Simulation summary

[DFT (LDA)] SrRuO₃ (SRO) (P2₁/m): ΔHf = -2.2 eV/atom
[SevenNet-l3i5 (machine-learned potential)] Cd₂STe (R3m), ordered R3m structure with 12% unlike-atom pairs: ΔHf = -0.5 eV/atom
[MACE-MPA-0 (machine-learned potential)] MgBeSnPbAs₄ (C2), C2 ordered phase: ΔHf = -0.1 eV/atom
[DFT-PBEsol] Ni₈AuInSn₂ (P3m1): ΔHf = -0.1 eV/atom
[DFT-r2SCAN] RuCo2Si4 (R-3m): ΔHf = -0.3 eV/atom
[vdW-DF-cx] Ba₄Bi₂Se (I4/mmm): ΔHf = -1.2 eV/atom
[r²SCAN+rVV10] CoAsO₄ (C2/m): ΔHf = -1.3 eV/atom
[DFT-PBEsol] Ba₃Si₂Ge₂ (Immm): ΔHf = -0.6 eV/atom
[DFT-HSE06] CaRuSi3 (Cmmm): ΔHf = -0.5 eV/atom
[optPBE-vdW] Hf₃RhFe₂Al₃ (P6̄2m): ΔHf = -0.6 eV/atom
[DFT-r2SCAN] Zr₄CrCN₄ (I4mm) (remark: doubtful: it includes the strain energy of another functional's geometry): ΔHf = -1.6 eV/atom
[MACE-MPA-0 (machine-learned potential)] Sc₂GeTe (P3m1), ordered P3m1 structure with 38% unlike-atom pairs: ΔHf = -0.9 eV/atom
[DFT-PBEsol] Co₂Cu₄AgMg (Pmm2): ΔHf = 0.2 eV/atom
[DFT-PBEsol] InGeBi (Cm): ΔHf = 0.1 eV/atom
[DFT-r2SCAN] WPt₂Ni₂ (C2/m): ΔHf = -0.2 eV/atom
[MACE-MPA-0+D3(BJ) (machine-learned potential)] AgBGeSe₄ (I4̄): ΔHf = -0.2 eV/atom